Calculated properties

Ta4GaGeC2 (P-6m2, no. 187), substitutional vanadium on the tantalum site (site 2 of 2), 1/16 substitution; HSE06; D(E) averaged from about 0.4 eV below to about 0.4 eV above E_F: 0.319 states/eV per atom
Ti3Nb2C2N3 (I4/mmm), (110) surface, 8.6 Å film; PET-OMAD-S (machine-learned potential); surface energy σ: 1.40 J m-2
La4SbSe3 (I4/mmm, no. 139), Sn(Sb) center, 1/5 substitution; HSE06; D(E) averaged from about 0.4 eV below to about 0.4 eV above E_F: 0.418 states/eV per atom
ScHfSn (P4/nmm, no. 129), (100) face, t_film = 10.5 Å; rev-vdW-DF2 (remark: doubtful: it includes the strain energy of another functional's geometry); surface energy σ: 1.70 J m-2